First-principles data

formula, system, functional, remark, result
F-covered Si(100)-p(2×1) with all dimers doubly occupied (one F per dimer Si), "Xe atom (no bond to the surface) of reacted XeF2 (split into Xe (with no bond to the surface) and 2 × F (on Si)), coverage 0.85 per nm²", r2SCAN on r2SCAN+rVV10 geometries, other products may be lower, "Bader charge on Xe in the ground state 0.03 e; net Bader charge of the core-ionized xenon atom, core-hole charge included 0.99 e; Bader electron gain ΔN of the adsorbate in response to core ionization (overestimates the transferred charge) 0.06"
hybrid organosilica glass (SiCOH) with CH2 substituted for one in four bridging oxygens (simulation cell Si32C16O48H32), "one Xe atom, at one cell's lowest site, centred 2.72 Å from the nearest atom of the undisturbed glass, closest contact Xe to H 2.89 Å, at rest", r2SCAN+rVV10, the glass is a bond-switching model, Bader effective charge of xenon 0.04 e; max. glass-atom displacement 0.29 angstrom; strain energy E_strain of the host glass 0.03 eV
amorphous organosilicate dielectric (SiCOH) averaging 0.33 methyl groups per silicon atom (simulated as Si30C10O55H30), "one Xe atom, at one cell's lowest site, centred 2.55 Å from the nearest atom of the undisturbed glass, closest contact Xe to H 3.04 Å, at rest", r2SCAN+rVV10, the glass is a bond-switching model, Bader effective charge of xenon 0.03 e; max. glass-atom displacement 1.84 angstrom; strain energy E_strain of the host glass 0.03 eV
a-C:H network whose H atomic fraction is 36% (represented by C96H54), "one Xe atom, at one cell's lowest site, centred 2.36 Å from the nearest atom of the undisturbed glass, closest contact Xe to H 2.67 Å, at rest", r2SCAN+rVV10, the glass is a bond-switching model, Bader effective charge of xenon 0.04 e; max. glass-atom displacement 0.38 angstrom; strain energy E_strain of the host glass 0.17 eV
amorphous silicon oxycarbide with 9% C and no H (modelled as Si42C10O64), "one Xe atom, at one cell's lowest site, centred 3.43 Å from the nearest atom of the undisturbed glass, closest contact Xe to O 3.47 Å, at rest", r2SCAN+rVV10, the glass is a bond-switching model, Bader effective charge of xenon 0.03 e; max. glass-atom displacement 0.04 angstrom; strain energy E_strain of the host glass 0.00 eV
densified SiO2 glass, "one Xe atom, at one cell's lowest site, centred 2.68 Å from the nearest atom of the undisturbed glass, closest contact Xe to O 3.12 Å, at rest", r2SCAN+rVV10, the glass is a bond-switching model, Bader effective charge of xenon 0.05 e; max. glass-atom displacement 1.14 angstrom; strain energy E_strain of the host glass 0.20 eV; residual network strain energy once the penetrant is removed 0.08 eV
amorphous SiCN:H dielectric whose H atomic fraction is 21% (represented by Si46N32C26H28), "one Xe atom, at one cell's bottleneck, centred 2.21 Å from the nearest atom of the undisturbed glass, closest contact Xe to H 2.54 Å, at the transition state", r2SCAN+rVV10, the glass is a bond-switching model; bonds of the glass change; the gas only turns or shifts at the saddle, Bader effective charge of xenon 0.03 e; max. glass-atom displacement 2.19 angstrom; strain energy E_strain of the host glass 3.52 eV; residual network strain energy once the penetrant is removed 1.41 eV
Mo(110) (clean surface), "Xe atom (bonded to Mo of the surface) of reacted XeF2 (split into Xe (on Mo) and 2 × F (on Mo)), coverage 0.89 per nm²", r2SCAN on r2SCAN+rVV10 geometries, other products may be lower, "Bader charge on Xe in the ground state 0.02 e; net Bader charge of the core-ionized xenon atom, core-hole charge included 0.78 e; Bader electron gain ΔN of the adsorbate in response to core ionization (overestimates the transferred charge) 0.30"
"SiOCN (amorphous, 11 at% H, model formula Si40O40N18C10H14)", "one Xe atom, at one cell's bottleneck, in a ring of 11 Si, 2 C, 2 N and 7 O atoms, centred 2.32 Å from the nearest atom of the undisturbed glass, closest contact Xe to H 2.56 Å, at the transition state", r2SCAN+rVV10, the glass is a bond-switching model, Bader effective charge of xenon 0.06 e; max. glass-atom displacement 0.94 angstrom; strain energy E_strain of the host glass 0.38 eV
sp²-bonded amorphous phase of BN, "one Xe atom, at one cell's lowest site, centred 3.09 Å from the nearest atom of the undisturbed glass, closest contact Xe to B 3.20 Å, at rest", r2SCAN+rVV10, the glass is a bond-switching model, Bader effective charge of xenon 0.03 e; max. glass-atom displacement 0.14 angstrom; strain energy E_strain of the host glass 0.09 eV
porous organosilicate glass (SiCOH) with a CH3:Si ratio of 2:3 (Si27C18O45H54 model), "one Xe atom, at one cell's bottleneck, centred 2.52 Å from the nearest atom of the undisturbed glass, closest contact Xe to H 3.04 Å, at the transition state", r2SCAN+rVV10, "the glass is a bond-switching model; the top is approximate, as no saddle converged", Bader effective charge of xenon 0.02 e; max. glass-atom displacement 0.76 angstrom; strain energy E_strain of the host glass 0.06 eV
phosphorus-doped oxide (PSG) with 1 P per 8 Si (Si32P4O74 cell), "one Xe atom, at one cell's bottleneck, in a ring of 9 Si, 1 P and 10 O atoms, centred 2.3 Å from the nearest atom of the undisturbed glass, closest contact Xe to O 2.79 Å, at the transition state", r2SCAN+rVV10, the glass is a bond-switching model, Bader effective charge of xenon 0.07 e; max. glass-atom displacement 0.84 angstrom; strain energy E_strain of the host glass 1.26 eV
gaseous xenon difluoride (XeF2), "Xe atom (bonded to 2 F), isolated molecule", r2SCAN on r2SCAN+rVV10 geometries, -, "Bader charge on Xe in the ground state 1.20 e; net Bader charge of the core-ionized xenon atom, core-hole charge included 1.70 e"
amorphous Si3N4 with 4.3 NH2 and 4.3 NH per nm², "Xe atom (no bond to the surface) of reacted XeF2 (split into Xe (with no bond to the surface) and 2 × F (on Si)), coverage 0.86 per nm²", r2SCAN on r2SCAN+rVV10 geometries, "one small patch, and a learned potential made the glass; the surface is metastable, as it has a lower form; other products may be lower", "Bader charge on Xe in the ground state 0.01 e; net Bader charge of the core-ionized xenon atom, core-hole charge included 0.98 e; Bader electron gain ΔN of the adsorbate in response to core ionization (overestimates the transferred charge) 0.06"
borophosphosilicate glass with three B and two P to 14 Si (modelled as Si28B6P4O75), "one Xe atom, at one cell's lowest site, centred 2.95 Å from the nearest atom of the undisturbed glass, closest contact Xe to O 3.18 Å, at rest", r2SCAN+rVV10, the glass is a bond-switching model, Bader effective charge of xenon 0.04 e; max. glass-atom displacement 0.26 angstrom; strain energy E_strain of the host glass 0.07 eV
"amorphous Si40C44H60 (SiC:H, [H] = 42 at.%)", "one Xe atom, at one cell's bottleneck, centred 1.45 Å from the nearest atom of the undisturbed glass, closest contact Xe to H 2.53 Å, at the transition state", r2SCAN+rVV10, the glass is a bond-switching model, Bader effective charge of xenon 0.04 e; max. glass-atom displacement 2.60 angstrom; strain energy E_strain of the host glass 1.61 eV